Computed values

Formula & Case & Method & Remark & Log10 of the rate constant of crossing the barrier in s⁻¹ (25 °C) & Log10 of the rate constant of crossing the barrier in s⁻¹ (250 °C) & Log10 of the rate constant of crossing the barrier in s⁻¹ (600 °C) \\
\hline
Si(100)-(2×1), with one Cl on each dimer atom & etch step (*Ge)2(*GeCl)SiCl → the surface without it + SiCl2(g) (SiCl2 leaving, with its neighbour's Cl; Ge in place of three of the site's Si neighbours), 1.18 nm² cell & transition-state theory on r2SCAN+rVV10 & this method missed its lab check on barriers; for the first to leave a perfect terrace; the products lie above the transition state & -49.9 & -22.2 & -7.4 \\